DFT results

[LAK on r²SCAN geometries] amorphous Ga-Zn-O with Ga:Zn = 1:1, O atom (neighbours Ga at 1.83 Å (which has 3 O), Ga at 1.85 Å (4 O), Zn at 1.91 Å (4 O); 2.95 Å from the defect) at an O vacancy (charge +1; the missing O was bonded to 1 Ga and 2 Zn; nearest metals Ga at 1.8 Å, Zn at 2.1 Å, Zn at 2.2 Å, Ga at 2.9 Å and Ga at 3.3 Å) (remark: a learned potential made the glass; this form is never the stable one in HSE06): net s spin on the atom (in its PAW sphere) = 0.011 electrons, net p spin on the atom (in its PAW sphere) = 0.051 electrons
[LAK on r²SCAN geometries] amorphous InGaZnO4 of low density (5.24 g/cm³), In atom (neighbours O at 2.07, 2.13, 2.15, 2.16 and 2.21 Å; nearest metal Ga at 3.18 Å; 4.75 Å from the defect) at an O vacancy (charge +1; the missing O was bonded to 2 Ga and 1 Zn; nearest metals Ga at 1.8 Å, Ga at 1.8 Å, Zn at 2.1 Å, Zn at 2.9 Å and Zn at 3.6 Å) (remark: a learned potential made the glass; the structure isn't a minimum in HSE06; this form is never the stable one in HSE06): net s spin on the atom (in its PAW sphere) = 0.002 electrons, net p spin on the atom (in its PAW sphere) = 0.001 electrons, net d spin on the atom (in its PAW sphere) = 0.000 electrons
[LAK on r²SCAN geometries] amorphous In-Ga-Zn oxide (In:Ga:Zn = 1:3:6), O atom (neighbours Ga at 1.90 Å (which has 3 O), Zn at 2.00 Å (4 O), Zn at 2.04 Å (5 O), Zn at 2.04 Å (4 O); 2.76 Å from the defect) at an O vacancy (charge +1; the missing O was bonded to 1 Ga and 3 Zn; nearest metals Ga at 1.6 Å, Zn at 2.0 Å, Zn at 2.0 Å, Zn at 2.6 Å and Zn at 3.5 Å) (remark: a learned potential made the glass; this form is never the stable one in HSE06): net s spin on the atom (in its PAW sphere) = 0.005 electrons, net p spin on the atom (in its PAW sphere) = 0.050 electrons
[DFT (r2SCAN)] a-Ga2O3, Ga atom (neighbours O at 1.79, 1.84, 1.87 and 1.87 Å; nearest metal Ga at 2.75 Å; 2.57 Å from the defect) at interstitial H (charge 0; as unbonded H; nearest metals Ga at 2.6 Å, Ga at 2.9 Å, Ga at 2.9 Å, Ga at 2.9 Å and Ga at 3.0 Å) (remark: a learned potential made the glass; the structure isn't a minimum in HSE06; this form is never the stable one in HSE06): net s spin on the atom (in its PAW sphere) = -0.002 electrons, net p spin on the atom (in its PAW sphere) = -0.003 electrons, net d spin on the atom (in its PAW sphere) = 0.002 electrons
[HSE06 on r²SCAN geometries] amorphous In-Ga-O with In:Ga = 1:1, O atom (neighbours Ga at 1.83 Å (which has 4 O), Ga at 1.92 Å (3 O), In at 2.14 Å (4 O); 2.86 Å from the defect) at an O vacancy (charge +1; the missing O was bonded to 3 Ga; nearest metals Ga at 1.9 Å, Ga at 2.2 Å, Ga at 2.2 Å, Ga at 3.3 Å and In at 3.3 Å) (remark: a learned potential made the glass; it may ionize in a larger cell; this form is never the stable one in HSE06): net s spin on the atom (in its PAW sphere) = 0.010 electrons, net p spin on the atom (in its PAW sphere) = 0.032 electrons
[HSE06 on r²SCAN geometries] amorphous In-Zn-O with In:Zn = 1:5, O atom (neighbours Zn at 1.90 Å (which has 4 O), Zn at 1.93 Å (4 O), Zn at 2.05 Å (4 O), In at 2.30 Å (5 O); 2.5 Å from the defect) at interstitial H (charge 0; as H on metal; nearest metals Zn at 1.8 Å, In at 2.0 Å, Zn at 2.8 Å, Zn at 2.9 Å and Zn at 3.0 Å) (remark: a learned potential made the glass; the structure isn't a minimum in HSE06; this form is never the stable one in HSE06): net s spin on the atom (in its PAW sphere) = 0.004 electrons, net p spin on the atom (in its PAW sphere) = 0.064 electrons
[HSE06 on r²SCAN geometries] amorphous Ga-Zn-O with Ga:Zn = 1:5, Zn atom (neighbours O at 1.91, 1.92 and 1.95 Å; nearest metal Zn at 2.89 Å; 1.85 Å from the defect) at an O vacancy (charge +1; the missing O was bonded to 1 Ga and 2 Zn; nearest metals Ga at 1.7 Å, Zn at 1.9 Å, Zn at 2.0 Å, Ga at 3.1 Å and Zn at 3.2 Å) (remark: a learned potential made the glass; this form is never the stable one in HSE06): net s spin on the atom (in its PAW sphere) = 0.009 electrons, net p spin on the atom (in its PAW sphere) = 0.022 electrons, net d spin on the atom (in its PAW sphere) = 0.011 electrons
[LAK on r²SCAN geometries] amorphous 2:1:1 indium-gallium-zinc oxide, Zn atom (neighbours O at 1.87, 1.88 and 1.99 Å; nearest metal Ga at 2.98 Å; 1.96 Å from the defect) at an O vacancy (charge +1; the missing O was bonded to 1 Ga and 2 Zn; nearest metals Ga at 1.8 Å, Zn at 2.0 Å, Zn at 2.8 Å, Zn at 3.0 Å and Zn at 3.3 Å) (remark: a learned potential made the glass; this form is never the stable one in HSE06): net s spin on the atom (in its PAW sphere) = 0.003 electrons, net p spin on the atom (in its PAW sphere) = 0.022 electrons, net d spin on the atom (in its PAW sphere) = 0.024 electrons
[LAK on r²SCAN geometries] amorphous Ga-Zn oxide (Ga:Zn = 5:1), H atom (neighbours Ga at 1.71 Å (which has 4 O), Ga at 1.84 Å (3 O); nearest O at 2.47 and 2.60 Å) at an O vacancy holding one H (charge 0; as H on metal; the missing O was bonded to 3 Ga; nearest metals Ga at 1.7 Å, Ga at 1.9 Å, Ga at 2.1 Å, Ga at 3.4 Å and Ga at 3.5 Å) (remark: a learned potential made the glass; it may ionize in a larger cell; this form is never the stable one in HSE06): net s spin on the atom (in its PAW sphere) = 0.036 electrons
[DFT (r2SCAN)] amorphous 1:2:1 indium-gallium-zinc oxide, O atom (neighbours Ga at 1.83 Å (which has 5 O), In at 2.08 Å (5 O), In at 2.35 Å (5 O); 3.04 Å from the defect) at an O vacancy (charge +1; the missing O was bonded to 1 In and 2 Ga; nearest metals In at 1.7 Å, Ga at 2.0 Å, Ga at 2.0 Å, Ga at 3.6 Å and Ga at 3.8 Å) (remark: a learned potential made the glass; this form is never the stable one in HSE06): net s spin on the atom (in its PAW sphere) = 0.007 electrons, net p spin on the atom (in its PAW sphere) = 0.040 electrons
[LAK on r²SCAN geometries] amorphous In-Ga-Zn oxide (In:Ga:Zn = 5:1:3), In atom (neighbours O at 2.07, 2.07, 2.09 and 2.17 Å; nearest metal Zn at 3.00 Å; 1.93 Å from the defect) at an O vacancy (charge +1; the missing O was bonded to 4 In; nearest metals In at 1.9 Å, In at 2.1 Å, In at 2.1 Å, In at 2.5 Å and Zn at 3.2 Å) (remark: a learned potential made the glass; the structure isn't a minimum in HSE06; it may ionize in a larger cell; this form is never the stable one in HSE06): net s spin on the atom (in its PAW sphere) = 0.026 electrons, net p spin on the atom (in its PAW sphere) = 0.027 electrons, net d spin on the atom (in its PAW sphere) = 0.008 electrons
[LAK on r²SCAN geometries] amorphous 2:1:2 indium-gallium-zinc oxide, In atom (neighbours O at 2.07, 2.07, 2.09, 2.21 and 2.41 Å; nearest metal Zn at 2.89 Å; 4.46 Å from the defect) at an O vacancy (charge +1; the missing O was bonded to 1 In and 3 Zn; nearest metals Zn at 1.6 Å, Zn at 1.9 Å, In at 2.5 Å, Zn at 3.2 Å and Zn at 3.5 Å) (remark: a learned potential made the glass; this form is never the stable one in HSE06): net s spin on the atom (in its PAW sphere) = 0.002 electrons, net p spin on the atom (in its PAW sphere) = 0.001 electrons, net d spin on the atom (in its PAW sphere) = 0.000 electrons
[DFT (r2SCAN)] amorphous 3:1:1 indium-gallium-zinc oxide, In atom (neighbours O at 2.05, 2.11, 2.14, 2.15 and 2.38 Å; nearest metal In at 3.25 Å; 5.52 Å from the defect) at an O vacancy (charge +1; the missing O was bonded to 4 In; nearest metals In at 2.2 Å, In at 2.2 Å, In at 2.3 Å, In at 2.3 Å and Ga at 3.8 Å) (remark: a learned potential made the glass; it may ionize in a larger cell; this form is never the stable one in HSE06): net s spin on the atom (in its PAW sphere) = 0.003 electrons, net p spin on the atom (in its PAW sphere) = 0.001 electrons, net d spin on the atom (in its PAW sphere) = 0.000 electrons
[DFT (r2SCAN)] amorphous In-Ga-Zn oxide (In:Ga:Zn = 1:3:2), Ga atom (neighbours O at 1.82, 1.92 and 1.96 Å; nearest metal Zn at 3.07 Å; 1.81 Å from the defect) with the most spin in its sphere at an O vacancy holding one H (charge 0; as H on metal; the missing O was bonded to 1 In, 1 Ga and 1 Zn; nearest metals Zn at 1.8 Å, Ga at 1.8 Å, In at 2.5 Å, Ga at 3.1 Å and Zn at 3.2 Å) (remark: a learned potential made the glass; this form is never the stable one in HSE06): net s spin on the atom (in its PAW sphere) = 0.143 electrons, net p spin on the atom (in its PAW sphere) = 0.113 electrons, net d spin on the atom (in its PAW sphere) = 0.005 electrons
[DFT (r2SCAN)] amorphous 3:2:1 indium-gallium-zinc oxide, In atom (neighbours O at 2.11, 2.14, 2.15, 2.16 and 2.18 Å; nearest metal Zn at 3.08 Å; 2.1 Å from the defect) at an O vacancy (charge +1; the missing O was bonded to 2 In and 1 Ga; nearest metals In at 1.8 Å, In at 2.1 Å, Ga at 2.3 Å, In at 3.0 Å and Ga at 3.4 Å) (remark: a learned potential made the glass; it may ionize in a larger cell; this form is never the stable one in HSE06): net s spin on the atom (in its PAW sphere) = 0.008 electrons, net p spin on the atom (in its PAW sphere) = 0.009 electrons, net d spin on the atom (in its PAW sphere) = 0.006 electrons
[DFT (r2SCAN)] amorphous Ga-Zn-O with Ga:Zn = 1:2, Zn atom (neighbours O at 2.01, 2.03 and 2.15 Å; nearest metal Zn at 2.90 Å; 1.8 Å from the defect) with the most spin in its sphere at an O vacancy (charge +1; the missing O was bonded to 4 Zn; nearest metals Zn at 1.8 Å, Zn at 2.4 Å, Zn at 2.5 Å, Zn at 2.5 Å and Ga at 3.2 Å) (remark: a learned potential made the glass; this form is never the stable one in HSE06): net s spin on the atom (in its PAW sphere) = 0.117 electrons, net p spin on the atom (in its PAW sphere) = 0.050 electrons, net d spin on the atom (in its PAW sphere) = -0.002 electrons
[HSE06 on r²SCAN geometries] amorphous Ga-Zn oxide (Ga:Zn = 2:1), Ga atom (neighbours O at 1.85, 1.85, 1.86 and 1.87 Å; nearest metal Zn at 2.82 Å; 7.81 Å from the defect) at an O vacancy holding one H (charge 0; as H on metal; the missing O was bonded to 2 Ga and 1 Zn; nearest metals Ga at 1.9 Å, Ga at 2.0 Å, Zn at 2.1 Å, Ga at 2.6 Å and Zn at 3.1 Å) (remark: a learned potential made the glass; this form is never the stable one in HSE06): net s spin on the atom (in its PAW sphere) = 0.004 electrons, net p spin on the atom (in its PAW sphere) = 0.004 electrons, net d spin on the atom (in its PAW sphere) = 0.001 electrons
[LAK on r²SCAN geometries] amorphous 4:1:1 indium-gallium-zinc oxide, O atom (neighbours Ga at 1.80 Å (which has 3 O), Zn at 1.95 Å (4 O), In at 2.19 Å (6 O); 1.92 Å from the defect) at an O vacancy holding one H (charge 0; as H on metal; the missing O was bonded to 2 In, 1 Ga and 1 Zn; nearest metals Zn at 2.0 Å, In at 2.3 Å, In at 2.3 Å, Ga at 2.3 Å and Ga at 3.3 Å) (remark: a learned potential made the glass; it may ionize in a larger cell; this form is never the stable one in HSE06): net s spin on the atom (in its PAW sphere) = 0.006 electrons, net p spin on the atom (in its PAW sphere) = 0.064 electrons
[LAK on r²SCAN geometries] amorphous In-Zn-O with In:Zn = 5:1, O atom (neighbours In at 2.16 Å (which has 6 O), In at 2.17 Å (5 O), In at 2.30 Å (5 O), In at 2.34 Å (6 O); 3.08 Å from the defect) at an O vacancy (charge +1; the missing O was bonded to 1 In and 2 Zn; nearest metals Zn at 1.8 Å, In at 2.0 Å, Zn at 2.3 Å, In at 3.1 Å and In at 3.6 Å) (remark: a learned potential made the glass; it may ionize in a larger cell; this form is never the stable one in HSE06): net s spin on the atom (in its PAW sphere) = 0.006 electrons, net p spin on the atom (in its PAW sphere) = 0.042 electrons
[DFT (r2SCAN)] amorphous In-Ga-Zn oxide (In:Ga:Zn = 1:1:2), Ga atom (neighbours O at 1.84, 1.85 and 1.93 Å; nearest metal Ga at 2.99 Å; 1.6 Å from the defect) with the most spin in its sphere at an O vacancy (charge +1; the missing O was bonded to 1 In, 1 Ga and 1 Zn; nearest metals Ga at 1.6 Å, In at 2.0 Å, Zn at 2.4 Å, Zn at 3.2 Å and Zn at 3.3 Å) (remark: a learned potential made the glass; this form is never the stable one in HSE06): net s spin on the atom (in its PAW sphere) = 0.098 electrons, net p spin on the atom (in its PAW sphere) = 0.105 electrons, net d spin on the atom (in its PAW sphere) = 0.004 electrons